Compound & Symmetry & Case & Theory & Remark & Result & measured \\
\hline
CrCoPd$_{6}$ & P4/mmm & - & HSE03 & not the ground state; doubtful & atomic volume 15 Å³/atom & - \\
Mn$_{2}$Co$_{3}$Ni$_{5}$ & P4/mmm & - & DFT-PBEsol & - & DOS within ~0.2 eV of E$_{F}$ 1.332 states/eV per atom; spin polarization near the Fermi level -19.38 %; maximum atom-resolved spin moment 1.738 Bohr magnetons & - \\
YNiSe$_{3}$ & Pnma & - & DFT-r2SCAN & doubtful: it includes the strain energy of another functional's geometry & formation energy -1.1 eV per atom & - \\
FeMnPtAu$_{5}$ & Pmm2 & - & DFT (LDA) & doubtful: it includes the strain energy of another functional's geometry & formation energy 0.1 eV per atom & - \\
GaSe (gallium selenide) & I4/mmm & - & DFT-HSE06 & doubtful: it includes the strain energy of another functional's geometry & formation energy -0.4 eV per atom & GaSe (phase not stated): formation enthalpy = -35 kcal/mol, or -0.759 eV/atom (298 K, combustion calorimetry) \\
TiFe$_{4}$Ir & F-43m & - & rVV10 & - & wavenumber of the lowest-lying optical phonon at the Brillouin zone centre (negative if imaginary) 112.0 1/cm & - \\
C$_{28}$H$_{24}$N$_{2}$O$_{4}$S$_{4}$ & P-1 & at 2 GPa & r²SCAN+D3(BJ) & doubtful & hole conductivity effective mass (directional harmonic mean) 8.057 m_e & - \\
L12 titanium trialuminide & - & -2% uniaxial strain along [110] & DFT-PBEsol & - & computed energy gap 0.0 eV & unstrained TiAl3 (phase not stated): band gap = 0 eV (metallic, no gap) \\